Computed values

* InTe in P-6m2, hexagonal: r²SCAN+D3(BJ) (remark: without LO-TO splitting) highest zone-center phonon 206 cm⁻¹
* Ta3InC in Cmcm: PET-OMAD-S (machine-learned potential) bulk modulus 183 GPa